We ran r2SCAN meta-GGA on MgCoGa (space group Imma) and found that its bulk modulus is 104 GPa.